First-principles data

crystal; symmetry; theory; result
Nb3Be3Ga2; Cmcm; DFT (r2SCAN); formation energy -0.36 eV per atom
Ba3Pb2MgO8; Pm, #6; DFT (r2SCAN); theoretical band gap 1.70 eV
SeO2; P4_2/mbc, #135; r²SCAN+rVV10; net magnetic moment 0.00 μB per atom
K2Ta5O9; P4/mmm; DFT (r2SCAN); volume 12.8 Å³ per atom